First-principles data

compound, symmetry, theory, result
CaZrGe₂Si₂, "Imm2, #44", GGA-PBE, density 4.514 g/cm3; average distance from each atom to its closest neighbor 2.597 Å; a 3.784 Å; b 3.815 Å; unit-cell edge length c 16.95 Å; mean distance d_avg of the 16 nearest atoms from the Ca site 3.403 Å
Pb₃MgO₄, "P4/mmm, #123", GGA-PBEsol, density 8.773 g/cm3; average distance from each atom to its closest neighbor 2.233 Å; a 3.470 Å; mean distance d_avg of the 6 nearest atoms from the Pb site 2.655 Å